First-principles data

| formula | symmetry | system | theory | result |
|---|---|---|---|---|
| hexagonal InLaPd2 | P63/mmc, #194 | - | GGA-PBEsol | calculated band gap 0.0 eV |
| rhombohedral S8Sn3Zr | R-3m, #166 | (0001) in-plane biaxial strain of +0.75% | PET-OMat-S+D3(BJ) (machine-learned potential) | volume 23 Å³/atom |
| rhombohedral ordered LiTa0.5Nb0.5O3 | R3, #146 | - | GGA-PBE | volume 11 Å³/atom |
| tetragonal CsF6ScTl2 | I4/m, #87 | - | r²SCAN | density 5.770 g/cm³; mean distance to the nearest neighbour 2.261 Å; lattice constant a 6.462 Å; lattice constant c 9.657 Å; mean distance from the Tl site to its 4 nearest neighbours 2.815 Å |